| crystal | method | remark | 200 °C forward rate constant, log10(k/s⁻¹) | 300 °C forward rate constant, log10(k/s⁻¹) | 400 °C forward rate constant, log10(k/s⁻¹) | log10 of the reverse reaction rate per site in s⁻¹ at unit coverages and 300 °C |
|---|---|---|---|---|---|---|
| CHCHO* → C2H2* + O* on Mo(321) | harmonic transition-state theory on rev-vdW-DF2 | this method missed its lab check on barriers | 10.3 | 10.8 | 11.1 | -5.6 |